* tetragonal YSc4Cu5 in P4/mmm, #123: r2SCAN plasma energy 4.71 eV, RMS Fermi velocity 5.09 ×10⁵ m/s, bulk resistivity × electron mean free path 11.6 ×10⁻¹⁶ Ω m², lowest plasma frequency ω_p 3.40 eV, maximum plasma energy ħω_p 5.25 eV, ρλ product along the best axis 9.44 ×10⁻¹⁶ Ω m²